ωB97X-D3(BJ) predicts that gaseous IrBr(CO)3⁺ (doublet, cation of: bromotricarbonyliridium) has an Ir partial atomic charge (Hirshfeld) of 0.27 e, a Br partial atomic charge (Hirshfeld) of 0.04 e, a minimum Hirshfeld charge on a single CO ligand of 0.21 e, a most positive stockholder (Hirshfeld) charge on a single carbon monoxide ligand of 0.24 e, a Hirshfeld atomic spin population of iridium of 0.69 and a Hirshfeld atomic spin population of bromine of 0.27.
transition-state theory on r2SCAN+rVV10 predicts that the reaction C4H9S* + H2 → BuSH + H* at a full inhibitor layer of butanethiol (bound by BuSH + OH* → C4H9S* + H2O; 3.0 per nm²) on hydroxylated m-ZrO<sub>2</sub>(-111), bridging OH coverage 4.5 nm⁻² (lateral cell area 1.33 nm², under 10 Pa of gas) (remark: this method missed its lab check on layers' densities and losses; a higher saddle may lie on the way; the reference surface relaxed to a lower form; the surface rearranged as it relaxed) has an Arrhenius activation energy of the reaction from the adsorbed state at 250 °C of 0.83 eV, a log10 of the prefactor of the reaction from the adsorbed state in s⁻¹ at 250 °C of 12.3, a log10 of the rate constant from the adsorbed state in s⁻¹ at 250 °C of 4.3, a log10(k<sub>rev</sub>/s⁻¹) at 250 °C of 12.5 and a log10 of the reaction probability at 250 °C of -15.2.
RPBE//r2SCAN+rVV10 predicts that the reaction SiH2Cl2(g) → SiHCl2* + H* (dissociative adsorption; SiHCl2 goes to the Si adatom and H to the Si rest atom) at an adatom and the nearest rest atom (bare Si and bare Si) on clean adatom-covered Si(111)-(2×2) surface (periodic surface cell, 1.54 nm²) (remark: r2SCAN+rVV10 missed its lab check on barriers) has an activation energy from the adsorbed state of 0.65 eV, a transition-state energy relative to the separated reactants of 0.84 eV, a ΔE‡_rev of 2.23 eV and an overall activation energy, largest rise from any state to a later one of 0.84 eV.
rev-vdW-DF2 predicts that I in place of one Al atom 2.2 Å below the Al/Ir-terminated IrAl(110) surface (remark: metastable, as the impurity lies over 1 eV lower away from the site) has a vertical position of I above the clean surface's outermost atoms of -1.94 Å, an I displacement from the ideal lattice site of 0.30 Å, a shortest I–Ir distance of 2.52 Å, a shortest I–Al distance of 3.06 Å, a Bader net atomic charge Q(I) of 0.46 e and a maximum displacement of the host atoms of 0.29 Å.
r2SCAN-D4/SMD//B3LYP-D4 gives the aqueous cleavage of the Si-C bond of Si(OH)3-CH2Cl (a cluster model of a low-k film, as made or after a plasma) by water (pure water, 3 explicit water molecules added, via the associative pathway) (remark: this method missed its lab check) a free energy of activation ΔG<sub>act</sub> (25 °C, max. rise from reactants or any prior minimum) of 155.4 kJ mol⁻¹ and a log10 of the per-bond transition state theory rate in s⁻¹ at 25 °C in pure H2O of -14.4.
DFT (LDA) predicts that polar orthorhombic (Pca21) HfO<sub>2</sub> with Si on 6.25% of the cation sites ((111) film, +1% biaxial strain, Hf<sub>30</sub>Si<sub>2</sub>O<sub>64</sub> SQS cell, homogeneous polarization switching via Pbcm with O crossing the cation planes) (remark: the same calculation in r2SCAN+rVV10 missed its lab check; real films switch at far lower fields) has a forward-switching intrinsic E<sub>c</sub>, from the steepest gradient of the energy–polarization path of 21.5 MV/cm and a backward intrinsic coercive field (maximum-slope estimate from the switching path) of 22.7 MV/cm.
r2SCAN with HSE06 band edges predicts that Mo<sub>i</sub> in zinc-blende cadmium(II) sulfide (remark: a lower state may be missing; an unsure finite-size correction) has a ZPL position for hole capture by a center of charge +2 of 1.09 eV, a Franck-Condon shift d<sub>FC</sub> for capture of a hole by a center of charge +2 of 0.98 eV, a mean phonon energy of the q → q + 1 hole-capture transition with q = +2 of 17 meV, a Huang–Rhys factor (lower bound) for hole capture in the +2 charge state of 55.9 and a classical energy barrier for hole capture by multiphonon emission at charge +2 of 0.00 eV.
HSE06 on r2SCAN+rVV10 geometries gives a bilayer van der Waals heterostructure of ZrS<sub>2</sub> on GaSe with parallel AbbA CaB stacking (sites labeled bottom to top, uppercase for anions and lowercase for cations, strained to the same lattice parameter) (remark: not checked against measurements) a calculated VBM–CBM gap of 1.23 eV.